Calculated properties

* Ag3Cs3P2 [#166], neutral cesium vacancy (14-fold site), supercell size: 32 atoms, reference: pure elements: GGA-PBEsol formation energy E_f 1.8 eV
* double perovskite WCdBa2O6, neutral barium vacancy, supercell size: 30 atoms, reference: pure elements: r²SCAN formation energy E_f 9.7 eV
* Ga3LaMg4 [#123], neutral gallium vacancy (8-fold site), supercell size: 32 atoms, reference: pure elements: vdW-DF-C09 (remark: doubtful: it includes the strain energy of another functional's geometry) formation energy E_f 1.3 eV
* CuNi2Ti [#123], neutral nickel-on-copper antisite, supercell size: 32 atoms, reference: pure elements: optB86b-vdW (remark: doubtful: it includes the strain energy of another functional's geometry) formation energy E_f -0.1 eV
* ordered Ga0.5Al0.5P0.5Sb0.5 [#156], neutral gallium-on-phosphorus antisite (site 1 of 3), supercell size: 48 atoms, reference: pure elements: PET-OMat-S (machine-learned potential) formation energy E_f 1.9 eV
* Rh2Cd5 [Pbam], neutral Ar interstitial, 28-atom cell, Rh-rich: rev-vdW-DF2 (remark: doubtful: it includes the strain energy of another functional's geometry) formation energy E_f 4.0 eV
* Ga2Mg3GeO8 [#8], neutral magnesium-on-gallium antisite (site 2 of 2), supercell size: 28 atoms, reference: pure elements: WC (remark: doubtful: it includes the strain energy of another functional's geometry) formation energy E_f 0.4 eV
* CuFeO3 [#148], neutral oxygen vacancy, supercell size: 40 atoms, reference: pure elements: r2SCAN+rVV10 (remark: not the ground state) formation energy E_f 2.4 eV
* SnInNi6 [#187], neutral interstitial boron, supercell size: 24 atoms, reference: pure elements: GGA-PBEsol formation energy E_f -0.6 eV
* GaCr4AuS8 [#216], neutral sulfur vacancy (next to 1 Au and 3 Cr), supercell size: 28 atoms, reference: pure elements: GGA-PBEsol (remark: not the ground state) formation energy E_f 2.9 eV
* Au3InSnBi [R3], neutral Bi interstitial, 24-atom cell, from the pure elements: r2SCAN+D3(BJ)-ATM (remark: doubtful: the cells may differ in a second way, such as a distortion that only some of them made, so their differences needn't come from the stated change) formation energy E_f 0.5 eV
* Mg2TaAlB8 [P6/mmm], neutral Al-on-Ta antisite, 48-atom cell, from the pure elements: PET-OMAD-S (machine-learned potential) formation energy E_f 2.3 eV
* MnC6N6H8O2 [#12], neutral hydrogen vacancy (site 3 of 3), supercell size: 46 atoms, reference: pure elements: r2SCAN+rVV10 formation energy E_f 2.0 eV
* ordered GaTe0.125Se0.75S0.125 [#156], neutral gallium vacancy (site 6 of 8), supercell size: 48 atoms, reference: pure elements: r2SCAN+D3(BJ) formation energy E_f 1.5 eV
* Ti4SiN2 [Cmcm], neutral N interstitial, 42-atom cell, from the pure elements: GGA-PBEsol formation energy E_f -0.7 eV
* gamma′-AlNi3 [#221], neutral interstitial carbon, Ni-rich limit, 32-atom supercell: PET-OMat-S (machine-learned potential) formation energy E_f -0.3 eV
* GaMg6O8 [#225], neutral oxygen vacancy (5-fold site), supercell size: 30 atoms, reference: pure elements: DFT-LDA (remark: doubtful: it includes the strain energy of another functional's geometry) formation energy E_f 1.1 eV
* ordered TaMoS2.5Se1.5 [#156], neutral selenium vacancy (site 2 of 3), supercell size: 48 atoms, reference: pure elements: r2SCAN+D3(BJ) formation energy E_f 3.3 eV
* Ta5Cr [Cmmm], neutral Ta vacancy (site 1 of 3), 24-atom cell, Ta-rich: HSE (remark: doubtful: it includes the strain energy of another functional's geometry) formation energy E_f 4.3 eV
* W3MoS8 [P-6m2], neutral S-on-Mo antisite, 48-atom cell, from the pure elements: r2SCAN+D3(BJ) formation energy E_f 6.4 eV
* CoBaO3 [#166], neutral cobalt vacancy (site 2 of 2), supercell size: 30 atoms, reference: pure elements: GGA-PBEsol formation energy E_f 4.1 eV
* Cu3Ni [#123], neutral nickel vacancy, Ni-rich limit, 32-atom supercell: r²SCAN formation energy E_f 1.2 eV
* Ca3Sr3As4P2 [#189], neutral calcium-on-strontium antisite, supercell size: 36 atoms, reference: pure elements: BLYP (remark: doubtful: it includes the strain energy of another functional's geometry) formation energy E_f -0.2 eV
* In2Cu9Sc [#12], neutral indium vacancy, supercell size: 36 atoms, reference: pure elements: r2SCAN+rVV10+SOC (remark: doubtful: it includes the strain energy of another functional's geometry) formation energy E_f 1.6 eV